Computed values

* Ga$_9$Mn$_{12}$Nb$_4$Zr$_2$C$_9$ (#12): DFT (r2SCAN) K$_0$ 135 GPa